DFT results

r²SCAN+rVV10 predicts that Ru<sub>5</sub>NbTi<sub>4</sub> (space group P4/m) (remark: doubtful: it includes the strain energy of another functional's geometry) has an energy of formation of -0.73 eV/atom.

GGA-PBE predicts that FeCoPtNi (space group P4mm) has a calculated band gap of 0.00 eV.

GGA-PBE gives a neutral hydrogen interstitial defect in Al<sub>3</sub>InSc<sub>4</sub>N<sub>8</sub> (space group C2/m) (48-atom supercell, referenced to the pure elements) a defect formation energy of 1.52 eV.

PBE+D3(BJ) gives a neutral platinum vacancy in PtSnSSe<sub>3</sub> (space group P3m1) (24-atom simulation cell) (remark: doubtful) a density of states within about 0.4 eV of the Fermi level of 0.306 states/eV per atom.

LDA gives the (100) surface of Na4ZrCO6 (space group C2) (9.3 Å film) an ionization energy of 4.54 eV.

PBE+D3(BJ) predicts that the (11-20) facet of HgZnSSe (space group P3m1) (slab thickness = 4.1 Å) has a calculated band gap of 2.04 eV.

HSE06@PBE gives GeSi<sub>11</sub> (space group P3m1) a calculated widest gap near the Fermi level of 0.972 eV and a calculated gap between filled and empty levels of 0.972 eV.

GGA-PBEsol predicts that GeSc2Te4 (space group I-4m2) has a lattice constant a of 5.822 Å and a lattice constant c of 11.53 Å.

r²SCAN+D3(BJ) predicts that Na<sub>3</sub>BSeS<sub>2</sub> (space group C2/c) has an energy of mixing from Na3BS3 and Na3BSe3 in the C2/c structure of 3.574 meV/atom.

GLLB-SC gives a sheet of W2MoS4Se2 (space group Cm) (2 layers) a calculated smallest direct gap of 2.102 eV.

Experiment gives Al2O3 (phase not stated) a mean surface energy of 0.905 J/m² (polycrystal). SevenNet-l3i5 (machine-learned potential) predicts that the (100) facet of theta-alumina (slab thickness = 11.6 Å) has a surface energy of 0.64 J/m2.

PBE+D3 predicts that a neutral oxygen vacancy (next to 1 Mg and 3 Zn) in ordered Mg<sub>0.5</sub>Zn<sub>0.5</sub>O (space group P3m1) (-4.5% biaxial (0001) strain, 36-atom supercell, elemental reference states) (remark: doubtful: it includes the strain energy of another functional's geometry) has a defect formation energy of 3.92 eV.

GGA-PBE gives InAg (space group P-6m2) a density of states within about 0.2 eV of the Fermi level of 0.310 states/eV per atom and a mean Fermi velocity of 11.09 10⁵ m/s.

optB86b-vdW predicts that the (111) surface of L12 Cu3Au (space group Pm-3m) (4.3 Å film) (remark: doubtful: the k-mesh, or the interpolation on it, may be too coarse) has a work function of 5.12 eV.

HSE06@PBE gives a (10-10) film of Al6C3SeS2 (about 10 Å thick ({11-20} on the underlying hexagonal axes)) a calculated smallest direct gap of 2.427 eV.

LDA predicts that the (10-10) surface of Ti4Al2CN (space group P-3m1) (10.4 Å film) has a density of states within about 0.2 eV of the Fermi level of 0.716 states/eV per atom.